Computed values

| compound | symmetry | method | remark | result |
|---|---|---|---|---|
| ClF4Na5 | C2/m | HSE | - | computed direct band gap 6.07 eV; computed energy gap including spin-orbit interaction 6.07 eV |
| K2NpPd3S6 | Fmmm | r²SCAN | - | mean energy of the filled neptunium 5f states measured from the valence band edge -0.70 eV; per-atom electron population of the occupied S(3p) states 4.6; mean energy of the filled sulfur 3p states measured from the valence band edge -2.54 eV |
| La3AgAl3Si2 | P-62m | r²SCAN | - | unscreened Drude plasma frequency ħω_p 2.66 eV; minimum Drude plasma frequency over polarization directions 2.01 eV; first (lowest) plasmon energy 13.39 eV; solar absorptance of an opaque sample 42 %; T_lum (film thickness 10 nm) 17 %; hyperbolic bandwidth 0.00 eV |
| GaPdPt3 | Cmcm | r²SCAN | - | imaginary dielectric function ε_2 (interband only) at 0.5 eV 98; imaginary dielectric function ε_2 (interband only) at 0.75 eV 75; imaginary dielectric function ε_2 (interband only) at 1 eV 62; imaginary dielectric function ε_2 (interband only) at 1.25 eV 43; imaginary dielectric function ε_2 (interband only) at 1.5 eV 34; imaginary dielectric function ε_2 (interband only) at 2 eV 23 |
| Br6DyGeRb | P312 | HSE | 4f levels left out | computed energy band gap 4.35 eV |
| EuH4O8P2 | P1 | r2SCAN+rVV10 | - | formation energy -2.10 eV per atom |
| Pd12Pt3Au | P4/mmm | r²SCAN | - | maximum ρλ over the transport axes 10.0 ×10⁻¹⁶ Ω m²; charge-current spin polarization P_j 10 % |
| Al2NiPt6 | Fmmm | r²SCAN | - | Fermi-level DOS projected onto Ni 3d orbitals (per eV per Ni atom) 1.23; Fermi-level DOS projected onto Pt 5d orbitals (per eV per Pt atom) 0.46; Fermi-level DOS projected onto Al 3p orbitals (per eV per Al atom) 0.13 |
| La4ScSe8Y3 | R-3m | r2SCAN+rVV10 | - | per-atom electron population of the occupied La(5d) states 2.2; per-atom electron population of the occupied La(4f) states 0.2; occupied La 4f band center relative to the Fermi level -2.24 eV; per-atom electron population of the occupied Y(4d) states 2.1; per-atom electron population of the occupied Sc(3d) states 1.8; occupied Sc 3d band center relative to the Fermi level -3.03 eV |
| CrF6K3 | Fm-3m | r2SCAN+U | - | net spin moment 0.30 μB per atom |
| Ga2La3Ni4 | C2/m | r²SCAN | - | ω_p 2.85 eV; root-mean-square Fermi velocity 2.73 ×10⁵ m/s; interconnect figure of merit ρλ 18.5 ×10⁻¹⁶ Ω m²; minimum plasma energy ħω_p 2.26 eV; ω_p,max 3.45 eV; electrical resistivity times electron mean free path (ρ·λ) for transport along the best axis 14.4 ×10⁻¹⁶ Ω m² |
| Br5CdCuTl2 | Cmc2_1 | r2SCAN+rVV10 | - | average volume per atom 28.9 A^3/atom |
| BaGeP | P2_1/m | r2SCAN+rVV10 | - | C44 15.9 GPa; C55 13.3 GPa; C66 37.8 GPa; C15 -2.0 GPa; C25 4.7 GPa; C35 -8.2 GPa |
| AcFe2I8 | Cm | r2SCAN+U+rVV10 | - | formation energy -0.78 eV per atom |
| Bi6O18TeTi3 | P1 | r2SCAN shifted to the HSE06 gap | - | refractive index at 589 nm for light polarized at 47° to b 2.40; refractive index at 589 nm for light polarized at 45° to b 2.41; principal refractive index at 589 nm (26° from a) 2.44 |
| MnInCl2F | P4/mmm | r2SCAN+U | - | net spin moment 0.00 μB per atom |
| SbSc2Se | P-6m2 | r²SCAN | - | modulus of the antimony nuclear quadrupole coupling e²Qq/h 11.4 MHz; maximum antimony nuclear quadrupole resonance (NQR) frequency 3.42 MHz; V_zz(Se) -0.40 ×10²¹ V/m²; η of the EFG at Se 0.00 |
| Ca2YInO | P4/mmm | r²SCAN | - | Fermi-level DOS projected onto Ca 3d orbitals (per eV per Ca atom) 0.078; Fermi-level DOS projected onto Y 4d orbitals (per eV per Y atom) 0.15; Fermi-level DOS projected onto In 5s orbitals (per eV per In atom) 0.002; Fermi-level DOS projected onto In 5p orbitals (per eV per In atom) 0.047; Fermi-level DOS projected onto O 2p orbitals (per eV per O atom) 0.001 |
| Na8Sb4Si | Fd-3m | r2SCAN+rVV10 | - | average Bader charge of Na 0.80 e; average Bader charge of Si 0.02 e; average Bader charge of Sb -1.61 e |
| AuCa6Sr2 | Fm-3m | r²SCAN | - | net spin moment 0.06 μB per atom |
| B2HfTa | Amm2 | r²SCAN | - | C11 520 GPa; C12 137 GPa; C13 138 GPa; C22 471 GPa; C23 138 GPa; C33 399 GPa |
| GaTaV2 | P4/mmm | r²SCAN | - | V_zz(Ta) 14.1 ×10²¹ V/m²; η of the EFG at Ta 0.00; modulus of the tantalum nuclear quadrupole coupling e²Qq/h 1079 MHz; maximum tantalum nuclear quadrupole resonance (NQR) frequency 231 MHz; V_zz(V) -2.98 ×10²¹ V/m²; η of the EFG at V 0.00 |
| K3La3S8Zr | R-3m | r2SCAN+rVV10 | - | valence-band separation E_v1 − E_v2 0.00 eV |
| InNb6Se5Te3 | P-6 | r²SCAN | - | real part ε_1 of the complex permittivity for 633 nm light 13; dielectric loss factor ε″ at 633 nm wavelength 16 |